CaAg3In in I4mm, (100) surface, 6.2 Å film / PBEsol / surface energy γ: 0.88 J/m^2
Mn-Pd-Ni compound MnPd<sub>6</sub>Ni in P4/mmm, Fe atom occupying a Ni lattice site (FeNi), 1 in 4 / r²SCAN / cell length a: 3.872 Å / unit cell dimension c: 7.747 Å / average nearest-neighbor distance at the 12-coordinate dopant site: 2.722 Å / volume change per atom: 0.502 %
Ni<sub>6</sub>TiSiGe<sub>3</sub> in P-6m2 / r²SCAN / volume per atom: 12.5 Å3/atom
francium thallium rhodium fluoride (Fr<sub>2</sub>TlRhF<sub>6</sub>) in Fm-3m, (110) face, 9.8 Å film / TM (remark: doubtful: it includes the strain energy of another functional's geometry) / surface energy γ: 0.37 J/m^2